Calculated properties

crystal, space group, method, formation energy [eV per atom], observed
rhombohedral SnTe, -, optB86b-vdW, -0.3, SnTe (Fm-3m): formation enthalpy = -60.7 kJ/mol (298 K)
NbI3Br2, P-1, r2SCAN+rVV10, -0.7, -
ordered Hf0.5Ti0.5RhSb, "I-42d, tetragonal", r2SCAN, -1.0, -
KLu(SeO4)2, "R-3, rhombohedral", r2SCAN, -1.7, -
La2InSi2, "Pbam, orthorhombic", r2SCAN, -0.8, -
La4Ag4O9, "Cm, monoclinic", r2SCAN, -2.2, -
NaV2F6, "P4_2nm, tetragonal", r2SCAN+U, -3.1, -
Pr2NiO3F2, "Cccm, orthorhombic", r2SCAN+U, -3.3, -
ordered RbAcSe0.5S1.5, "R3m, rhombohedral", r2SCAN+rVV10, -2.2, -
LiCuMnSe2, "I-4, tetragonal", HSE06, -0.9, -
RbK2GdV2O8, "P-3m1, trigonal", r2SCAN, -2.8, -
Tl6TaVS8, "P-43m, cubic", r2SCAN, -0.8, -
RbNaY2O4, P2/m, r2SCAN, -2.9, -
SrHgSn, P63/mmc, r2SCAN+rVV10, -0.7, -
double perovskite Sr2FeMoO6, "I4/m, tetragonal", PBE, -2.3, -
BaTiSe3, P63/mmc, PBE, -1.5, -
wurtzite AlSb, P63mc, PBE, -0.2, "AlSb (F-43m): formation enthalpy = -12.034 kcal/mol, or -0.26092 eV/atom (298 K)"
Y3Cm2P4, "R-3m, rhombohedral", r2SCAN, -1.6, -
K2NiOsO6, "Fm-3m, cubic", r2SCAN, -1.4, -
YMnPt, P-62m, r2SCAN, -0.9, -
Pa3Co3Sb4, "I-43d, cubic", r2SCAN+rVV10, -0.7, -
melilite-type Sr2MnGe2O7, -, r2SCAN, -2.4, -
Cu2Se, "P4_32_12, tetragonal", HSE06, -0.2, "Cu2Se (α): formation enthalpy = -59.3 kJ/mol (298.15 K, direct synthesis calorimetry)"
MgBe2Nb2S6, "Pc, monoclinic", r2SCAN, -1.3, -